Calculations on the C11b MoSi<sub>2</sub>(110) homojunction with an interfacial hydrogen coverage of 7.1 atoms/nm² (stack order bottom → top, close-packed rows ∥) with DFT (r2SCAN) (remark: an idealized interface; a lower structure may exist) yield a mean net atomic charge of interlayer H (Bader analysis) of -0.38 e, a minimum H-Si distance of 1.80 angstrom and a minimum H-Mo distance of 1.76 angstrom.